optB88-vdW gives BiSbSTe2 [Cm] (remark: doubtful: it includes the strain energy of another functional's geometry) a formation energy of -0.24 eV per atom.
MVS gives V_{C}⁰ in C1 Ge4 Si1 [I-4m2] (simulation box of 30 atoms) a N(E) within ~0.4 eV of EF of 0.191 states/eV per atom.
r²SCAN gives Sn_{i}⁰ in In2 O6 Sn1 Zn1 [R3] (simulation box of 40 atoms) a largest displacement magnitude among host-lattice atoms of 1.460 Å.
rVV10 gives Hf_{Si}⁰ in Hf1 O6 Si1 Sn2 [R3] (40-atom supercell, referenced to the pure elements) (remark: doubtful) a defect formation enthalpy ΔHf of -2.37 eV.